Computed values

When a Ge atom (in Cl2Ge; bonded to 2 Cl, and to 2 O of the surface) of the adsorbed product of the step O-H* + O-GeCl3* → (O)2GeCl2* + HCl (earlier: GeCl4 binds at O-H and loses Cl as HCl) on amorphous SiO2 with 4.1 OH per nm² (coverage 0.69 per nm²) is calculated with PBEsol ΔSCF on r2SCAN+rVV10 geometries (remark: its lab check passed, but had no case like this; one small patch, and a learned potential made the glass; the surface is metastable, as it has a lower form; a 3p hole stands in for the 3d one; the product may have lower forms), the BE(Ge 3d5/2) relative to E_vac of the surface prior to adsorption (single-line experimental calibration) is 38.40 eV.
We ran r2SCAN ΔSCF on r2SCAN+rVV10 geometries on a surface Ge atom (bonded to Si and 2 Ge, and to Si of the adsorbate; 0.4 Å below the adsorbate-free surface's top heavy atom) beside intact adsorbed Si2Cl6 on bare Si0.5Ge0.5(100), with buckled dimers (p(2×2)) (coverage 0.82 per nm²) (remark: its lab check passed, but had no case like this; one random arrangement of the alloy; a 3p hole stands in for the 3d one; at best metastable, as a reacted form is lower) and found that its BE(Ge 3d5/2) relative to E_vac of the surface prior to adsorption (single-line experimental calibration) is 34.00 eV, its Ge 3d5/2 CLS relative to the substrate component is 0.08 eV, its initial-state contribution to the Ge 3d5/2 core-level shift relative to the substrate peak is 0.10 eV and its Ge 3d5/2 core-level shift from the substrate line (final-state part only) is -0.02 eV.
When a surface Ge atom (bonded to O and 2 Ge, and to O of the adsorbate; 1.6 Å below the adsorbate-free surface's top heavy atom) beside reacted O2 (inserted into a surface Ge-Ge bond) on Ge(100)(2×1) with 0.5 ML OH and 0.5 ML H paired on each dimer, with OH confined to one side of the row (θ = 0.78 nm⁻²) is calculated with r2SCAN ΔSCF on r2SCAN+rVV10 geometries (remark: a 3p hole stands in for the 3d one; other products may be lower), the BE(Ge 3d5/2) relative to E_vac of the surface prior to adsorption (single-line experimental calibration) is 34.80 eV, the Ge 3d5/2 CLS relative to the substrate component is 0.96 eV, the initial-state contribution to the Ge 3d5/2 core-level shift relative to the substrate peak is 0.43 eV and the Ge 3d5/2 core-level shift from the substrate line (final-state part only) is 0.53 eV.